DFT results

Ag₂Sr₂AsPO₈ (space group Amm2, no. 38) by r²SCAN+D4 → harmonic average of the effective mass of holes over crystal directions 1.735 m0, highest Γ-point phonon frequency of the simulation cell 1024 cm-1, mixing energy relative to SrAgAsO₄ and SrAgPO₄ in the Cmcm structure 3.457 meV/atom
ordered AlP₀.₂₅As₀.₇₅ (space group P4̄m2, no. 115) by r²SCAN-L → harmonic average of the effective mass of holes over crystal directions 0.298 m0
Ge₃S₅Se (space group R3, no. 146) by rVV10 (remark: doubtful: the gap is so narrow that the bands may be inverted) → harmonic average of the effective mass of holes over crystal directions 0.976 m0
Be5SSe4 (space group R3m) by r²SCAN+D3(BJ)-ATM+SOC → harmonic average of the effective mass of holes over crystal directions 0.404 m0
Li₃ClIBr (space group Cc, no. 9) by DFT (LDA) (remark: doubtful) → harmonic average of the effective mass of holes over crystal directions 1.394 m0
ordered Cd₂Sn₀.₅Ge₀.₅O₄ (space group C2/m, no. 12) by HSE12 (remark: doubtful) → harmonic average of the effective mass of holes over crystal directions 1.515 m0
CaIn2S4 (space group Cccm) by DFT-r2SCAN (remark: doubtful) → harmonic average of the effective mass of holes over crystal directions 0.749 m0
IrPbNaH₆ (space group P3m1, no. 156) by PBEsol+SOC → harmonic average of the effective mass of holes over crystal directions 1.068 m0
Mg3ZnSe4 (space group Amm2) by DFT-r2SCAN → harmonic average of the effective mass of holes over crystal directions 0.469 m0
ordered Hg₀.₂Zn₀.₈Te₀.₈S₀.₂ (space group I4̄, no. 82) by DFT-r2SCAN → harmonic average of the effective mass of holes over crystal directions 0.242 m0, G_Hill 24.02 GPa, polycrystalline Young's modulus (Hill) 62.42 GPa, elastic constant C11 78.57 GPa, elastic constant C12 35.15 GPa, elastic constant C13 41.59 GPa
BiZnK₂Cs₂P (space group R3m, no. 160) by DFT-r2SCAN → harmonic average of the effective mass of holes over crystal directions 1.494 m0, highest Γ-point phonon frequency of the simulation cell 390.5 cm-1, mixing energy relative to Cs₂K₂ZnP₂ and Cs₂K₂ZnBi₂ in the R3̄m structure 11.05 meV/atom
BaNaSb (space group P4/nmm, no. 129) by DFT-r2SCAN → harmonic average of the effective mass of holes over crystal directions 0.330 m0
ordered AlSe₀.₅S₀.₅ (space group Cm, no. 8) by r²SCAN+rVV10 → harmonic average of the effective mass of holes over crystal directions 0.508 m0
Pb4SSe2Te (space group Cmmm) by DFT-r2SCAN (remark: doubtful) → harmonic average of the effective mass of holes over crystal directions 0.134 m0
ordered NaGaSe₀.₅Te₁.₅ (space group C2, no. 5) by r²SCAN+D3(BJ)+SOC → harmonic average of the effective mass of holes over crystal directions 0.410 m0
RbAgS (space group P63/mmc) by DFT-PBEsol (remark: doubtful: the gap is so narrow that the bands may be inverted) → harmonic average of the effective mass of holes over crystal directions 0.129 m0